At the r2SCAN-D4/SMD//B3LYP-D4 with no outer waters level, the aqueous conversion of [Zn(C3H4N2)2(H2O)4]²⁺ (octahedral, singlet, ligand bound by 2 ring N, protonated at ring N ×2) to [Zn(C3H4N2)2(H2O)2]²⁺ (tetrahedral, singlet, ligand bound by 2 ring N, protonated at ring N ×2) (balanced by liquid water; ligand, in any protonation state: imidazole) (remark: not checked against measurements) shows a ΔG°(25 °C) of -1.5 kJ mol⁻¹.
At the ωB97M-V/SMD//B3LYP-D4 with no outer waters level, the aqueous conversion of [WO2F2(H2O)2] (distorted octahedral, singlet) to [WOF2(OH)2(H2O)] (octahedral, singlet) (balanced by liquid water) (remark: not checked against measurements) shows a ΔG°(25 °C) of 4.7 kJ mol⁻¹.
According to ωB97M-V/SMD//B3LYP-D4 with no outer waters, the aqueous conversion of [Zn(C6H5O7)(H2O)3]⁻ (octahedral, singlet, ligand bound by 1 alcohol OH and 2 carboxyl O, protonated at coordinated alcohol O) to [Zn(C6H5O7)(H2O)2]⁻ (trigonal bipyramidal, singlet, ligand bound by 1 alcohol OH and 2 carboxyl O, protonated at coordinated alcohol O) (balanced by liquid water; ligand, in any protonation state: citrate) (remark: not checked against measurements) has a ΔG°(25 °C) of 7.3 kJ mol⁻¹.
At the PBE0-D3(BJ)/SMD//B3LYP-D4 with no outer waters level, the aqueous conversion of [CuI(H2O)3] (distorted tetrahedral, singlet) to [CuI(H2O)] (linear, singlet) (balanced by liquid water) (remark: not checked against measurements) shows a ΔG°(25 °C) of -12.6 kJ mol⁻¹.
According to r2SCAN-D4/SMD//B3LYP-D4 with no outer waters, the aqueous conversion of [Cu(C4H5NO4)(H2O)]⁻ (T-shaped, singlet, ligand bound by 1 amine N and 1 carboxyl O) to [Cu(C4H5NO4)(H2O)2]⁻ (seesaw, singlet, ligand bound by 1 amine N and 1 carboxyl O) (balanced by liquid water; ligand, in any protonation state: L-aspartate) (remark: not checked against measurements) has a ΔG°(25 °C) of 0.6 kJ mol⁻¹.
According to LC-ωPBE-D3(BJ)/SMD//B3LYP-D4 with no outer waters, the aqueous conversion of [Ba(HO2)(H2O)8]⁺ (capped square antiprismatic, singlet, ligand bound by 1 O, protonated at O) to [Ba(HO2)(H2O)7]⁺ (square antiprismatic, singlet, ligand bound by 1 O, protonated at O) (balanced by liquid water; ligand, in any protonation state: peroxide) (remark: not checked against measurements) has a ΔG°(25 °C) of -8.0 kJ mol⁻¹.
According to r2SCAN-D4/SMD//B3LYP-D4 with no outer waters, the aqueous conversion of [Co(C2H4NO2)(H2O)4]⁺ (octahedral, quartet, ligand bound by 1 amine N and 1 carboxyl O) to [Co(C2H4NO2)(H2O)5]⁺ (octahedral, quartet, ligand bound by 1 carboxyl O) (balanced by liquid water; ligand, in any protonation state: glycinate) (remark: not checked against measurements) has a ΔG°(25 °C) of 34.5 kJ mol⁻¹.
According to ωB97M-V/SMD//B3LYP-D4 with no outer waters, the aqueous conversion of [Ti(H2NSO3)(OH)3(H2O)2] (distorted octahedral, singlet, ligand bound by 1 amide N) to [Ti(H2NSO3)(OH)3(H2O)2] (octahedral, singlet, ligand bound by 1 sulfuryl O) (ligand, in any protonation state: sulfamate) (remark: not checked against measurements) has a ΔG°(25 °C) of -10.7 kJ mol⁻¹.